CoNiO₂ in R3̄m, [0001] axis strained uniaxially by -0.75% / DFT-PBEsol / density of states within about 0.2 eV of the Fermi level 0.631 states/eV per atom / mean Fermi velocity 1.379 10⁵ m/s / spin polarisation near the Fermi level -99.33 % / largest spin moment on one atom 2.306 μB / energy relative to the unstrained cell 0.325 meV/atom / uniaxial stress, positive in tension -1.144 GPa
Sb₂IrCoO₆ in P4mm / BLYP / density of states within about 0.2 eV of the Fermi level 0.692 states/eV per atom / spin polarisation near the Fermi level -46.42 % / largest spin moment on one atom 2.052 μB